At the DFT-HSE06 level, S on N's site in wurtzite AlN [P63mc] (charge 0, spin 1/2, about Cs symmetry, nucleus: Al with 4 N at 1.86 to 1.90 Å, 4.99 Å from the atom with the most spin, mean of 2 alike) (remark: the sign means little, as η is near 1) shows an aluminum-27 nuclear quadrupole coupling eQV_zz/h of 2.47 MHz and a quadrupolar asymmetry parameter ηQ of 0.94.

At the r²SCAN on HSE06 geometries level, a C–F defect pair (C_O–F_O) in alpha-alumina (charge 0, spin 1/2, about C1 symmetry, nucleus: Al with 5 O at 1.88 to 2.06 Å and 1 C at 1.90 Å, 1.9 Å from the atom with the most spin) shows an aluminum-27 nuclear quadrupole coupling eQV_zz/h of -14.0 MHz and a Voronoi spin population of the atom of 0.019 electrons.